Computed values

hybrid DFT (HSE06) gives RuNbO4 in P-42_1m, tetragonal a density of states within about 0.4 eV of the Fermi level of 0.260 states/eV per atom. vdW-DF-cx predicts that Ni10SnSiSe4 in Cmmm, orthorhombic has a density of states within about 0.4 eV of the Fermi level of 0.610 states/eV per atom.